Calculated properties

tetragonal BAl4As4Sb in I-4m2
functional: vdW-DF2
remark: without LO-TO splitting
highest phonon wavenumber at q = 0 (without LO–TO splitting): 514 cm^-1

trigonal CaScCu2Sn2 in P-3m1
functional: r²SCAN+SOC
D(E) averaged from about 0.2 eV below to about 0.2 eV above EF: 0.407 states/eV per atom

Al4GeSb2Te in I-42m
functional: PBEsol
elastic stiffness c33: 81.00 GPa
elastic stiffness c44: 36.62 GPa
highest Gamma-point phonon wavenumber of the calculated cell: 354.5 cm^-1
Poisson's ratio νH in the Hill approximation: 0.273
longitudinal sound velocity vl (polycrystalline): 4.728 km s⁻¹
polycrystalline transverse sound velocity: 2.644 km s⁻¹

rhombohedral Ge2STe in R3m, P = 6 GPa
functional: OFR2
theoretical E_gap: 0.17 eV